Computed values

When an O atom (bonded to 2 In and 1 Zn; 3.60 Å from the defect) at an O vacancy holding one H (charge +1; as H on metal; the missing O was bonded to 3 In and 1 Ga; nearest metals Ga at 1.9 Å, In at 2.2 Å, In at 2.4 Å, In at 2.6 Å and Ga at 3.6 Å) in a-InGaZnO4 is calculated with r2SCAN meta-GGA (remark: not checked against measurements; a learned potential made the glass; without the cell's charged background, about 0.2 eV higher per unit of positive charge; with the core hole its sign may differ), the O 1s binding energy shift in the initial-state approximation, relative to the O mean in the pristine film is -0.36 eV and the O 1s binding energy shift in the initial-state approximation, relative to the same atom without the defect is 0.05 eV.
When an O atom (bonded to 1 In, 1 Ga and 1 Zn; 2.76 Å from the defect) at an O vacancy (charge 0; the missing O was bonded to 1 In and 2 Ga; nearest metals In at 1.5 Å, Ga at 1.7 Å, Ga at 2.8 Å, Zn at 3.2 Å and Zn at 3.3 Å) in amorphous multicomponent oxide with In, Ga and Zn cations in a mole ratio of 2:1:1 is calculated with r2SCAN meta-GGA (remark: not checked against measurements; a learned potential made the glass; with the core hole its sign may differ), the O 1s binding energy shift in the initial-state approximation, relative to the O mean in the pristine film is 0.23 eV and the O 1s binding energy shift in the initial-state approximation, relative to the same atom without the defect is 0.21 eV.